Simulation summary

RPBE//r2SCAN+rVV10 run on (111) BaF2 surface, reaction Ba* + F* + Si(CH3)3(OCH3)(g) → Ba(OCH3)* + SiF(CH3)3(g) at a top Ba atom (originally bonded to 7 F), 1.48 nm² supercell (remark: not checked against measurements) finished: reaction energy of the ligand's uptake = 0.41 eV
r²SCAN run on ZrC (space group Fm-3m), Fe migration by the vacancy mechanism, on C's site, paired with a vacancy of C (remark: this method missed its lab check) finished: diffusion activation energy at constant vacancy concentration = 2.21 eV
r²SCAN run on amorphous InGaO_x (In/Ga = 1/1), O atom (bonded to 1 In and 2 Ga; 3.11 Å from the defect) at an O vacancy holding two H (charge 0; as two H on metals; the missing O was bonded to 3 Ga; nearest metals Ga at 1.6 Å, Ga at 2.1 Å, Ga at 2.4 Å, In at 3.3 Å and Ga at 3.4 Å) (remark: such values missed their lab check; a learned potential made the glass; includes a lasting rearrangement of the glass) finished: ¹⁷O quadrupolar coupling constant C_Q = 5.71 MHz, asymmetry parameter η of the electric field gradient tensor = 0.55
r2SCAN+rVV10 run on (Be, Hf)-codoped GaN in the rocksalt structure (4.17% and 4.17% of cation sites, respectively), σ = 0, single SQS configuration, Ga44Be2Hf2N48 finished: Bader charge of Ga (average) = 1.75 e, Bader charge of Hf (average) = 2.46 e, Bader charge of Be (average) = 1.73 e, Bader charge of N (average) = -1.78 e
GGA-PBEsol run on Hf0.5Zr0.5O2:Sr (3.12 cat%) in the monoclinic P21/c phase with compensating V_O on 1.56% of sites, polar-phase (001) in-plane lattice, ε_∥ = -3%, this phase in its lowest-energy epitaxial orientation, single quasirandom Zr16Hf15SrO63 supercell (remark: not checked against measurements) finished: ΔE relative to the polar Pca2_1 film = -30.0 meV per formula unit
LAK on r2SCAN geometries run on amorphous GaZnO_x (Ga/Zn = 1/5), O atom (bonded to 1 Ga and 2 Zn; 2.95 Å from the defect) at an O vacancy (charge 0; the missing O was bonded to 1 Ga and 3 Zn; nearest metals Ga at 1.6 Å, Zn at 1.7 Å, Zn at 2.6 Å, Zn at 2.8 Å and Ga at 3.2 Å) (remark: such values missed their lab check; a learned potential made the glass) finished: ¹⁷O quadrupolar coupling constant C_Q = 4.15 MHz
r2SCAN+rVV10 run on hydroxylated m-HfO2(-111) (2.3 terminal OH nm⁻², 2.3 bridging OH nm⁻²), reaction O-SiH2(NHtBu)* + H2O → O-SiH2(OH)* + tBuNH2 (co-reactant's ligand exchange; following O-H* + SiH2(NHtBu)2 → O-SiH2(NHtBu)* + tBuNH2; the grafted Si is bonded to two O of the surface), 1.31 nm² supercell (remark: not checked against measurements) finished: binding energy before reaction (negative if bound) = -1.40 eV, reaction energy at the most stable site found, from separated reactants to separated products = -0.53 eV
rev-vdW-DF2 run on the reaction SiH3CH3* → SiH2CH3* + H* on Si-terminated CoSi2(111) precovered with 5.4 Co per nm², 1.12 nm² cell (remark: this method missed its lab check on clean surfaces' barriers; the saddle has no imaginary mode on a rigid slab; it binds differently on the clean surface) finished: TS energy shift, covered minus clean surface, gas-referenced = -1.94 eV
PBEsol on HSE06 geometries run on diamond (C), V_C-Si_C pair, charge +1, spin 1/2, about C2h symmetry, nucleus: C with 3 C at 1.52 to 1.54 Å and 1 Si at 1.98 Å, with the most spin, mean of 2 alike finished: carbon-13 contact hyperfine coupling = 51.0 MHz, dipolar part of the ¹³C hyperfine interaction, (A∥ − A_iso)/2 = 18.2 MHz, atomic spin population (Voronoi partitioning) = 0.158 electrons
BEEF-vdW on rescaled rev-vdW-DF2 geometries run on niobium incorporated at one Si lattice site 1.9 Å beneath the NbSi2(10-12) surface (Si-terminated) (remark: the same calculation in rev-vdW-DF2 missed its lab check on pure metals) finished: substitutional energy of Nb at the Si site (μ_Nb and μ_Si from the pure solids) = 1.62 eV, ΔE_seg (this site minus the equivalent site at 4.1 Å depth) = -0.24 eV
harmonic transition-state theory on r2SCAN+rVV10//rev-vdW-DF2 run on the reaction Rh(EtCp)(cod)* → Rh(cyclo[CCH2CH2CHCHCH2CH2CH])(EtCp)* + H* on Rh(211), cod: 1,5-cyclooctadiene (remark: the same calculation in rev-vdW-DF2 missed its lab check on barriers; an adsorbate's ring lies on the surface, and has nearly left its metal; the slab's lower magnetic state isn't used) finished: log₁₀ of the forward rate constant k_f (s⁻¹) at 200 °C = 9.1, log₁₀ of the forward rate constant k_f (s⁻¹) at 300 °C = 9.8, log₁₀ of the forward rate constant k_f (s⁻¹) at 400 °C = 10.3, 300 °C reverse rate constant per site at unit coverages, log10(k/s⁻¹) = 4.7
r2SCAN with HSE06 band edges run on B-Nb2O5 (space group C2/c, monoclinic), B_Nb center finished: ZPL energy for electron capture by the +2 charge state = 2.33 eV
r²SCAN run on Ni3Si (space group Pm-3m, cubic), L1_2 structure, uniaxial tension along [111], all other stress components relaxed finished: bond distance r_Ni–Si (bond with the largest elongation, ε_tensile = 0%) = 2.448 Å, bond distance r_Ni–Si (bond with the largest elongation, ε_tensile = 1%) = 2.463 Å, bond distance r_Ni–Si (bond with the largest elongation, ε_tensile = 2.5%) = 2.485 Å, bond distance r_Ni–Si (bond with the largest elongation, ε_tensile = 5%) = 2.523 Å, bond distance r_Ni–Si (bond with the largest elongation, ε_tensile = 7.5%) = 2.561 Å
harmonic transition-state theory on optB88-vdW//rev-vdW-DF2 run on the reaction Ir(Me-amd)(CO)2* → Ir(Me-amd)(CO)* + CO* on Ir(111) precovered with 5.6 CO per nm², 1.61 nm² cell, Me-amd: N,N'-dimethylacetamidinate (remark: the same calculation in rev-vdW-DF2 missed its lab check on clean surfaces' barriers; the barrier may be too high, as the path starts above the reactants' lowest state; may be too fast, as any rise to the separated fragments isn't counted) finished: log₁₀ of the forward rate constant k_f (s⁻¹) at 200 °C = 10.6, log₁₀ of the forward rate constant k_f (s⁻¹) at 300 °C = 11.1, log₁₀ of the forward rate constant k_f (s⁻¹) at 400 °C = 11.4, log10(reaction probability per collision from the gas) at 300 °C, site blocking by the layer ignored = 0.0
GGA-PBEsol run on β-Si3N4 (space group P63/m), Se on N's site, 2c (on the threefold axis) N site, charge -1 (remark: its small supercell probably lowers the symmetry) finished: nearest-neighbor Se–Si distance = 2.16 Å, spring constant for stretching between selenium and the closest silicon atom = 15.5 eV/Å², distance between Se and its 2nd closest neighboring Si atom = 2.17 Å, radial Se–Si force constant k_r (2nd closest neighbouring Si atom) = 14.5 eV/Å², Se–Si distance (3rd nearest Si atom) = 3.07 Å, Se–Si stretching force constant for the 3rd nearest Si atom = 1.5 eV/Å²
r2SCAN+rVV10 run on SiO2 (amorphous, Si:OH = 6:1, model formula Si36O75H6), reaction Si-O + HBr → Si-Br + H-O of one molecule with one Si-O bond, transition state for one 1.64 Å Si–O bond chosen for a low TS energy, attacked Si bonded to 4 O, leaving O bonded to 2 Si with a bond angle of 125° (remark: the glass is a bond-switching model; the highest of 2 saddles; a higher saddle may lie on the way) finished: Bader atomic charge Q of the attacked silicon centre = 3.14 e, Bader charge on the leaving O atom = -1.50 e, AIM charge on the bromine atom from the reactant molecule = -0.68 e, Bader charge q(H) of the transferred atom = 0.68 e